With RPBE//rev-vdW-DF2, we obtain for C overlayer of adatoms on Al-terminated Al₃Ti(110) (slab area 1.4 × 10⁻¹⁴ cm² per cell) (remark: not checked against measurements; the surface itself rearranges; may be far too high, as forms that rebuild the surface were set aside) a ΔE_f per adsorbate at 11.4 nm^-2 vs. CH₄(g) and H₂(g), mean of 2.16 eV.
With harmonic transition-state theory on optB88-vdW//rev-vdW-DF2, we obtain for the reaction SiHF2* → SiHF* + F* on Si-terminated C54-TiSi2(111) (remark: the same calculation in rev-vdW-DF2 missed its lab check on barriers) a log₁₀ of the forward rate constant k_f (s⁻¹) at 200 °C of 8.4, a log₁₀ of the forward rate constant k_f (s⁻¹) at 300 °C of 9.1, a log₁₀ of the forward rate constant k_f (s⁻¹) at 400 °C of 9.6 and a log10(k_rev/s⁻¹) at 300 °C, per site at unit coverages of 10.8.
With optB88-vdW//rev-vdW-DF2, we obtain for the elementary step SiH₂OC(CH₃)(CHC(CH₃)(O))(ads) → acac(ads) + SiH₂(ads) on the Cu(111) surface (acac: acetylacetonate) (remark: the same calculation in rev-vdW-DF2 missed its lab check) a forward activation barrier from the adsorbed reactant of 0.89 eV.
Calculations on an O atom (neighbours Ga at 1.81 Å (which has 4 O), Ga at 1.84 Å (4 O), In at 2.21 Å (6 O); H at 2.24 Å; 2.24 Å from the defect) at an O vacancy holding two H (charge 0; as two H on metals; the missing O was bonded to 2 In and 1 Zn; nearest metals In at 2.0 Å, In at 2.1 Å, Zn at 2.2 Å, Ga at 2.9 Å and Zn at 3.3 Å) in amorphous InGaZnO4 (cooled at 3 K/ps) with DFT-r2SCAN (remark: not checked against measurements; a learned potential made the glass; with the core hole its sign may differ) yield an O 1s binding energy shift in the initial-state approximation, relative to the O mean in the pristine film of -0.30 eV and an O 1s binding energy shift without final-state effects, relative to the same atom in the absence of the defect of -1.29 eV.
With DFT-PBEsol, we obtain for the band of the antisymmetric deformation of CH3 bonded to N (the higher in wavenumber of 2 such; 3 modes per cell) at the reacting site after the step O-Hf(C5H5)(NMe2)2* → O-HfH(C5H5)(NMe2)* + MeN=CH2 (earlier: HfCp(NMe2)3 binds at O-H and loses NMe2 as HNMe2) on α-cristobalite SiO2(101) with 4.9 single silanols per nm² (1.6 nm² cell) (remark: not checked against measurements; the product may have lower forms; rough, from few k-points) an IR intensity per cell summed over both in-plane directions of 13 km/mol.
With transition-state theory on optB88-vdW//r2SCAN+rVV10, we obtain for the reaction [C4H9S]* + MoCl5 → Cl* + [C4H9S]MoCl4 at a full inhibitor layer of butanethiol (bound by BuSH → C4H9S* + ½ H2; 5.6 per nm²), less one molecule per cell, on clean TiN(100) surface (lateral cell area 1.78 nm², under 10 Pa of gas) (remark: not checked against measurements; from a constrained structure, not a true saddle; the adsorbed precursor is ionized, so this holds only at about one per cell; the reference layer relaxed to a lower form; the top may be a constrained point on the way into the layer; with estimated vibrations) a k_B T² d ln k/dT for the reaction from the adsorbed state at 400 °C of 0.82 eV and a log10 of the rate constant from the adsorbed state in s⁻¹ at 400 °C of 6.0.
Calculations on the second transition state in the aqueous cleavage of the Si-Si bond of Si(OH)3-SiH3 (a cluster model of silicon) by OH⁻ (1 further explicit water, etchant at 1 mol/L, associative path; at this point: Si-Si breaks) with B3LYP-D4/C-PCM yield a Si–Si(leaving group) distance of 2.938 Å and a magnitude of the unstable-mode frequency of 150 cm^-1.
Calculations on a surface Mg atom (bonded to 5 O, and to O of the adsorbate; 1.1 Å below the adsorbate-free surface's top heavy atom; one of 3 alike) beside the adsorbed product of the step OH* + MeSO3H → O3SMe* + H2O on hydroxylated MgO(111), with 13.1 bridging OH per nm² (coverage 1.09 per nm²) with HSE06 ΔSCF on r2SCAN+rVV10 geometries (remark: its lab check passed, but had no case like this; its calibration, in a metal, may not carry over; the product may have lower forms) yield a Mg 2p3/2 core-electron binding energy (CEBE) from the adsorbate-free substrate's vacuum level on a scale anchored to one measured line of 51.85 eV.
Calculations on tungsten substituting for aluminum (WAl) in α-Al₂O₃ (neutral charge state, spin moment 3 μ_B, defect density 1×10²⁰ cm⁻³, within the RTA at 300 K) with PBEsol (partly with r2SCAN force constants) + T-matrix and Boltzmann transport (remark: the same calculation in r2SCAN missed its lab check; leaves out scattering by the defect's spin or reorientation; may not be converged in the phonon mesh) yield a ν at 50% cumulative κ_L of 5.3 THz and a cutoff phonon mean free path for 50% accumulation of κ_lat of 24 nm.
Calculations on the Al(CH₂CHCH₂)(C₂H₅)₂* fragmentation step giving Al(C₂H₅)₂* + CH₂CHCH₂* on a RhAl(110) slab with an Al/Rh mixed termination with harmonic transition-state theory on r2SCAN+rVV10//rev-vdW-DF2 (remark: the same calculation in rev-vdW-DF2 missed its lab check on barriers) yield a log₁₀ of the forward rate constant k_f (s⁻¹) at 200 °C of 11.2, a log₁₀ of the forward rate constant k_f (s⁻¹) at 300 °C of 11.5, a log₁₀ of the forward rate constant k_f (s⁻¹) at 400 °C of 11.8, a log10(k_rev/s⁻¹) at 300 °C, per site at unit coverages of 7.5 and a log10 of the reactive sticking coefficient at 300 °C of 0.0.
With rev-vdW-DF2, we obtain for the dissociation of adsorbed C₂H₂ into adsorbed CHC and H on Ni(111) (remark: this method missed its lab check) a forward activation barrier from the adsorbed reactant of 1.13 eV and a transition-state energy relative to the gas-phase reactant of -1.70 eV.
Calculations on a free pair of neutral chlorine and rhenium atoms (lowest-energy state found, with respect to the isolated atoms) with scalar-relativistic r2SCAN (remark: not checked against measurements; lacks spin-orbit coupling, which matters here) yield an interaction energy at a separation of 1.6 Å of 5.370 eV, an interaction energy at a separation of 1.8 Å of -0.761 eV and an interaction energy at a separation of 2 Å of -2.944 eV.